First-principles data

transition-state theory on optB88-vdW//r2SCAN+rVV10 gives (dimethylamino)dimethyl(octyl)silane adsorbed on methylated amorphous SiO2 (a model of SiOCH), with 2.8 Si-CH3 and 1.4 OH per nm² (2.90 nm² cell, gas at 10 Pa) (remark: not checked against measurements; one patch of a glass that a learned potential made; the slab may have a lower form) a base-10 logarithm of the equilibrium fractional coverage of the intact adsorbate at 250 °C, without reactions of -4.1. r²SCAN gives V_O with added H near the a-HfO2/a-In3GaZn2O8 interface (within non-crystalline In3GaZn2O8, 1.2 Å from interface no. 1) (remark: one site in one model; the defect moves or rebonds away from this site; a lower structure may be missing; the passivant doesn't stay bonded at the defect; a nearby site is lower; a lower state of another sort isn't counted; includes a wider rearrangement of the stack; its depth differs with its charge; not checked against measurements) an E_b (positive if bound) vs. interstitial H 6.3 Å into amorphous In3GaZn2O8, E_F at the valence band maximum of amorphous In3GaZn2O8 of -1.74 eV. RPBE ΔSCF on r2SCAN+rVV10 geometries gives a surface Ru atom (bonded to 9 Ru, and to N and Hf of the adsorbate; 0.2 Å above the adsorbate-free surface's top heavy atom) beside intact adsorbed Hf(NMe2)4 on uncovered (0001) face of ruthenium (adsorption density 0.99 nm⁻²) (remark: its lab check passed, but had no case like this) a Ru 3d5/2 core-level binding energy (CLBE, Fermi-level reference, aligned to one measured peak) of 279.77 eV and a Ru 3d5/2 core-level shift with respect to the substrate line of -0.23 eV. transition-state theory on HSE06-D3(BJ)//r2SCAN+rVV10 gives (1,3-cyclohexadiene)(p-cymene)ruthenium adsorbed on Si(100)-(2×1):H with one H per dimer atom (1.18 nm² surface unit cell) (remark: not checked against measurements; crowded by its periodic images) an Arrhenius parameter E_a of molecular desorption at 250 °C of 0.82 eV, a log10[k_des,mol (s⁻¹)] at 150 °C of 8.5, a log10[k_des,mol (s⁻¹)] at 250 °C of 10.4, a log10[k_des,mol (s⁻¹)] at 350 °C of 11.6 and a log10[k_des,mol (s⁻¹)] at 450 °C of 12.5. DD-PBE0 on HSE06 geometries predicts that Sb at the Si position in beta-Si3N4 (charge 0, spin 1/2, about Cs symmetry, nucleus: Si with 4 N at 1.67 to 1.74 Å, 3.07 Å from the atom with the most spin, mean of 2 alike) (remark: this charge is never the stable one) has a site spin magnetisation (Voronoi-cell integration) of 0.015 electrons. RPBE//r2SCAN+rVV10 gives the reaction O-H* + BCl3 → O-BCl2* + HCl (first ligand exchange) on m-ZrO2(-111) surface hydroxylated with 4.5 bridge-bonded OH per nm² (surface cell area 1.33 nm²) (remark: not checked against measurements) a precursor-state adsorption energy before reaction (negative = bound) of -1.07 eV and a reaction energy for the lowest-energy site found, between separated reactants and separated products of -1.33 eV. CCSD(T)//ωB97X-D3(BJ) predicts that the gas-phase EI fragmentation pathway SeCl(NH2) + e⁻ → Se(NH2) + Cl⁺ + 2e⁻ (remark: not checked against measurements) has a thermochemical threshold at 0 K of 15.44 eV. ωB97M-V/C-PCM//B3LYP-D4 gives the splitting of the silicon model compound SiH2(SiH3)-SiH3 at the Si-Si bond by the NH2O⁻ anion in water (associative pathway, 3 additional explicit waters, etchant concentration 1 mol/L) (remark: this method missed its lab check; the change with temperature is unreliable) a log10(k_Eyring/s⁻¹) per bond at 80 °C with 1 mol/L etchant of 3.4. PBE0-D3(BJ)//ωB97X-D3(BJ) predicts that the gas-phase dissociative ionization e⁻ + SiMe3(O2CH) → SiMe2(O2CH)⁺ + CH3 + 2 e⁻ (remark: not checked against measurements) has a thermochemical threshold at 0 K of 9.57 eV. r2SCAN-D4//ωB97X-D3(BJ) gives the electron-impact fragmentation of WF4Cl2 gas into the cation WF4Cl⁺ and the atomic anion Cl⁻ (remark: not checked against measurements) a thermochemical threshold at 0 K of 8.28 eV. r2SCAN-D4//ωB97X-D3(BJ) gives the gas-phase dissociative ionization e⁻ + RhCp(C2Me2)(CO) → RhCp(CO) + MeC≡CMe⁺ + 2 e⁻ (C2Me2: 2-butyne) (remark: not checked against measurements; a ground state's spin is unsure) a thermochemical threshold at 0 K of 11.05 eV. r²SCAN gives oxygen vacancy (V_O) close to the interface between amorphous SiO2 and amorphous InGaZnO4 (5.5 Å into the amorphous SiO2 from interface 1, total charge +1, reaction: among the atoms of Si-H-Si, a step that breaks O-Si and Si-H and forms In-O, O-H and Si-Si) (remark: one path at one site in one model; not checked against measurements) an E_FS − E_IS of 1.53 eV.